r2SCAN+rVV10 run on single Ir adatom at a B-type step on Ir(111) with 50% W in the edge row, at every other site (remark: the added element's arrangement is assumed) finished: distance to the nearest W atom (at the step's foot) = 2.43 Å, Bader charge (at the step's foot) = -0.32 e, magnitude of its Hirshfeld spin moment (at the step's foot) = 0.03 μB
r2SCAN+rVV10 run on single copper adatom on Mo(110) whose surface layer is a quarter W (remark: the added element's arrangement is assumed) finished: distance to the nearest W atom (at its lowest site) = 2.49 Å, height above the clean surface's outermost atom (at its lowest site) = 1.88 Å, Bader charge (at its lowest site) = -0.27 e, magnitude of its Hirshfeld spin moment (at its lowest site) = 0.00 μB
r2SCAN+rVV10 run on Cl/W(110) (single adatom) finished: distance to the nearest W atom (at the easiest hop's saddle) = 2.49 Å, height above the clean surface's outermost atom (at the easiest hop's saddle) = 2.11 Å, Bader charge (at the easiest hop's saddle) = -0.61 e, magnitude of its Hirshfeld spin moment (at the easiest hop's saddle) = 0.00 μB
r2SCAN+rVV10 run on a single Ir adatom on bare WC(0001), ending in W finished: distance to the nearest W atom (at the easiest hop's saddle) = 2.41 Å, height above the clean surface's outermost atom (at the easiest hop's saddle) = 1.88 Å, Bader charge (at the easiest hop's saddle) = -0.91 e, magnitude of its Hirshfeld spin moment (at the easiest hop's saddle) = 0.49 μB
r2SCAN+rVV10 run on single Mo adatom on W(1 ML, pseudomorphic)/Ru(0001) (remark: the added element's arrangement is assumed) finished: distance to the nearest W atom (at its lowest site) = 2.47 Å, height above the clean surface's outermost atom (at its lowest site) = 1.88 Å, Bader charge (at its lowest site) = 0.04 e, magnitude of its Hirshfeld spin moment (at its lowest site) = 0.00 μB
rev-vdW-DF2 run on adsorbed Ru monomer on clean W2N(001) in the tetragonal β-Mo2N-type phase (remark: the surface is metastable, as it has a lower form) finished: distance to the nearest W atom (at the easiest hop's saddle) = 2.35 Å, height above the clean surface's outermost atom (at the easiest hop's saddle) = 1.55 Å, Bader charge (at the easiest hop's saddle) = -0.32 e, magnitude of its Hirshfeld spin moment (at the easiest hop's saddle) = 0.00 μB
r2SCAN+rVV10 run on single Cu adatom on W(1 ML, pseudomorphic)/Ta(110) (remark: the added element's arrangement is assumed) finished: distance to the nearest W atom (at its lowest site) = 2.50 Å, height above the clean surface's outermost atom (at its lowest site) = 1.77 Å, Bader charge (at its lowest site) = -0.28 e, magnitude of its Hirshfeld spin moment (at its lowest site) = 0.00 μB